Calculated properties

crystal  space group  case  theory  magnetic moment (per 1-atom cell, at 0% shear strain) [μB]  magnetic moment (per 1-atom cell, at 1.4% shear strain) [μB]  magnetic moment (per 1-atom cell, at 3.5% shear strain) [μB]  magnetic moment (per 1-atom cell, at 7% shear strain) [μB]  magnetic moment (per 1-atom cell, at 10.5% shear strain) [μB]  magnetic moment (per 1-atom cell, at 14% shear strain) [μB]
Ni (nickel)  Fm-3m  in shear on (110) along [001], other stresses relaxed  PBEsol  0.62  0.62  0.62  0.62  0.62  0.62